* CaPbTi2O6 (Pmm2, #25), uniaxial strain ∥ [010]: -1.5%: CHGNet 0.3.0 (machine-learned potential) strain energy per atom 0.811 meV per atom, tension-positive uniaxial stress -1.209 GPa
* GeSi3O8 (C2, #5), +2% (100) biaxial strain: LDA strain energy per atom 1.045 meV per atom, average in-plane normal stress (+ tensile, − compressive) 0.759 GPa
* diamond cubic tin, +1.5% (001) biaxial strain: GFN1-xTB (tight binding) strain energy per atom 2.785 meV per atom, average in-plane normal stress (+ tensile, − compressive) 0.854 GPa
* YCl3 (P63/m), -2.4% uniaxial strain along [0001], other dimensions held: r2SCAN strain energy per atom 4.492 meV per atom, tension-positive uniaxial stress -2.296 GPa
* Mg2InAl3O8 (Cm, #8), -2.4% (100) biaxial strain: PBEsol strain energy per atom 14.19 meV per atom, average in-plane normal stress (+ tensile, − compressive) -9.174 GPa
* In3Al3As2Sb4 (Cm), +2.25% uniaxial strain along [001], other dimensions held: PBE strain energy per atom 3.939 meV per atom, tension-positive uniaxial stress 1.791 GPa
* Zr2Ti2NbN5 (C2/m, #12), (001) plane strained biaxially by -3%, remaining dimensions unchanged: PET-MAD-S 1.6 (machine-learned potential) strain energy per atom 36.91 meV per atom, average in-plane normal stress (+ tensile, − compressive) -19.63 GPa
* CoNiGeSi (Pm, #6), +2.25% [001]/[010] shear strain: PET-OMat-S (machine-learned potential) strain energy per atom 1.713 meV per atom, shear stress 1.923 GPa
* Ga4AlAs5 (Cm, #8), uniaxial strain ∥ [010]: -2%: GFN1-xTB (tight binding) strain energy per atom 2.377 meV per atom, tension-positive uniaxial stress -1.669 GPa
* YScTa2O8 (P2, #3), uniaxial strain ∥ [010]: +0.8%: PBEsol strain energy per atom 0.152 meV per atom, tension-positive uniaxial stress 0.769 GPa
* Ta3NbRu4 (I4/mmm, #139), uniaxial strain ∥ [001]: +2.4%: MACE-MPA-0 (machine-learned potential) strain energy per atom 8.998 meV per atom, tension-positive uniaxial stress 7.431 GPa
* hexagonal rubidium antimonide (P6_3/mmc, #194), uniaxial strain ∥ [1-100]: -3%: revPBE+D3 strain energy per atom 2.091 meV per atom, tension-positive uniaxial stress -0.457 GPa
* HfTiO4 (hafnium titanate) (I-4m2, #119), uniaxial strain ∥ [001]: +3%: PBEsol strain energy per atom 4.176 meV per atom, tension-positive uniaxial stress 3.684 GPa
* reidite (zirconium silicate), +1% (001) biaxial strain: SevenNet-0+D3(BJ) (machine-learned potential) strain energy per atom 2.624 meV per atom, average in-plane normal stress (+ tensile, − compressive) 4.177 GPa
* ZnTe (zinc telluride) (F-43m, #216), -3% (110) biaxial strain: PBEsol+D3(BJ) strain energy per atom 16.51 meV per atom, average in-plane normal stress (+ tensile, − compressive) -3.142 GPa
* SnGeSb4Te8 (Cm, #8), -0.5% (100) biaxial strain: PET-OMAD-S+D3(BJ) (machine-learned potential) strain energy per atom 0.205 meV per atom, average in-plane normal stress (+ tensile, − compressive) -0.235 GPa
* InGaPAs (R3m, #160), +2.4% (0001) biaxial strain: PET-MAD-S 1.6 (machine-learned potential) strain energy per atom 10.90 meV per atom, average in-plane normal stress (+ tensile, − compressive) 2.904 GPa
* Cd4SSe2Te (P3m1, #156), -2% (0001) biaxial strain: PET-OMAD-S (machine-learned potential) strain energy per atom 5.533 meV per atom, average in-plane normal stress (+ tensile, − compressive) -1.562 GPa
* GeZrO4 (P2_1/m, #11), uniaxial strain ∥ [010]: +1%: PBE strain energy per atom 0.507 meV per atom, tension-positive uniaxial stress 1.636 GPa
* WMoO6 (P4cc, #103), (001) plane strained biaxially by -2.25%, remaining dimensions unchanged: PET-OMat-S (machine-learned potential) strain energy per atom 7.860 meV per atom, average in-plane normal stress (+ tensile, − compressive) -4.379 GPa
* GeHf2O6 (C222, #21), +1% (100) biaxial strain: PBE strain energy per atom 1.052 meV per atom, average in-plane normal stress (+ tensile, − compressive) 0.803 GPa
* Fe4PtNi5 (P2/m, #10), -1.5% (100) biaxial strain: EAM (force field) strain energy per atom 5.210 meV per atom, average in-plane normal stress (+ tensile, − compressive) -5.037 GPa
* ferruccite (sodium tetrafluoroborate) (Cmcm, #63), (001) plane strained biaxially by +2%, remaining dimensions unchanged: LDA strain energy per atom 2.747 meV per atom, average in-plane normal stress (+ tensile, − compressive) 1.916 GPa
* GeSi5N8 (Pm, #6), uniaxial strain ∥ [010]: -1%: PET-OMAD-S (machine-learned potential) strain energy per atom 1.498 meV per atom, tension-positive uniaxial stress -4.453 GPa